r2SCAN predicts that rubidium azide (space group P4/mmm, no. 123) (pressure: 12 GPa) has a conduction-band effective mass of 0.57 m_0.

r2SCAN predicts that HP3-silicon(IV) sulfide has a calculated band gap of 3.55 eV.